{"formula": "Ge1 O1", "sg": "Pca2_1", "case": "C replacing O", "xc": "HSE", "remark": "further charges may be stable", "(-/2-) level relative to the valence band maximum [eV]": 1.21, "(-/2-) level's depth below the conduction band minimum [eV]": 1.50}
{"formula": "Zn0.5Mg0.5V2O4", "sg": "I41/a", "case": "random alloy", "xc": "r²SCAN+U", "formation enthalpy [eV/atom]": -2.5}